DFT results

AuGa2 (Fm-3m), (111) surface, 10.7 Å film; PBE+D3(BJ); density of states within about 0.2 eV of the Fermi energy: 0.468 states/eV per atom
SnCuO2 (P4mm, #99), isolated sheet, 1 layer; RPBE+D3 (remark: doubtful); density of states within about 0.2 eV of the Fermi energy: 0.246 states/eV per atom
rutile ruthenium oxide(100), 8.9 Å film; AM05; density of states within about 0.2 eV of the Fermi energy: 0.559 states/eV per atom
Ag (metallic silver), (10-10) slab, about 7 Å thick; PBEsol (remark: doubtful); density of states within about 0.2 eV of the Fermi energy: 0.267 states/eV per atom
CoO, (001) film, about 12 Å thick, with Mg for the outermost Co; PBEsol; density of states within about 0.2 eV of the Fermi energy: 1.000 states/eV per atom; spin polarization near EF: -92.58 %; maximum site-projected spin moment: 2.509 Bohr magnetons
FeCl2 (iron dichloride) (R-3m, #166); PW91; density of states within about 0.2 eV of the Fermi energy: 0.755 states/eV per atom; mean magnitude of the group velocity on the Fermi surface: 1.651 10⁵ m/s; spin polarization near EF: -100 %; maximum site-projected spin moment: 3.428 Bohr magnetons [observed: ordered moment 4.4 μB (hexagonal, for Fe, neutron diffraction)]
WC-type molybdenum monocarbide(11-20), 8.7 Å film; PBE; density of states within about 0.2 eV of the Fermi energy: 0.455 states/eV per atom
WZrHfN3(010) (Imm2, #44), 6.7 Å film; LDA; density of states within about 0.2 eV of the Fermi energy: 0.500 states/eV per atom
W2TaTi (Cmm2, #35); PBE; density of states within about 0.2 eV of the Fermi energy: 1.090 states/eV per atom; mean magnitude of the group velocity on the Fermi surface: 3.750 10⁵ m/s
W4Mo (C2/m), (110) surface, 8.5 Å film; r2SCAN; density of states within about 0.2 eV of the Fermi energy: 0.710 states/eV per atom
L10 NiCu (P4/mmm), (101) surface, 12.0 Å film; PBE (remark: doubtful); density of states within about 0.2 eV of the Fermi energy: 1.258 states/eV per atom
NiFeB2(100) (Pmn21, #31), 9.2 Å film; PBE (remark: doubtful); density of states within about 0.2 eV of the Fermi energy: 0.491 states/eV per atom
ordered Hf0.8Zr0.2N(010) (Immm, #71), 4.5 Å film; optB88-vdW; density of states within about 0.2 eV of the Fermi energy: 0.495 states/eV per atom
AgAs2(001) (Pnnm, #58), 6.8 Å film; PBEsol; density of states within about 0.2 eV of the Fermi energy: 0.315 states/eV per atom
TiSi (titanium monosilicide) (Cmmm, #65); rVV10; density of states within about 0.2 eV of the Fermi energy: 0.586 states/eV per atom; mean magnitude of the group velocity on the Fermi surface: 4.371 10⁵ m/s
TiTaC2 (P4/mmm); LDA (VWN); density of states within about 0.2 eV of the Fermi energy: 0.304 states/eV per atom; mean magnitude of the group velocity on the Fermi surface: 6.642 10⁵ m/s
Al6AuPtLa2(010) (Cm, #8), 4.3 Å film; PBEsol (remark: doubtful); density of states within about 0.2 eV of the Fermi energy: 0.863 states/eV per atom
Al4CuPt(11-20) (R-3m, #166), 6.2 Å film; optB88-vdW (remark: doubtful); density of states within about 0.2 eV of the Fermi energy: 0.415 states/eV per atom
ScGaAl2P4 (P4/mmm), (110) surface, 5.2 Å film; WC; density of states within about 0.2 eV of the Fermi energy: 0.284 states/eV per atom
MnP-type chromium monoarsenide(100), 8.4 Å film; r2SCAN (remark: doubtful: the cells may differ in a second way, such as a distortion that only some of them made, so their differences needn't come from the stated change); density of states within about 0.2 eV of the Fermi energy: 0.484 states/eV per atom; spin polarization near EF: 64.37 %; maximum site-projected spin moment: 3.401 Bohr magnetons
NiTiSi2 (Pmn21, #31); PBEsol; density of states within about 0.2 eV of the Fermi energy: 0.365 states/eV per atom
hcp iridium(0001), 15.6 Å film; PBE; density of states within about 0.2 eV of the Fermi energy: 1.302 states/eV per atom
NiAl (nickel monoaluminide), (110) slab, about 12 Å thick; PBEsol; density of states within about 0.2 eV of the Fermi energy: 0.474 states/eV per atom
MoP (P-6m2), (11-20) surface, 9.6 Å film; PBE; density of states within about 0.2 eV of the Fermi energy: 0.881 states/eV per atom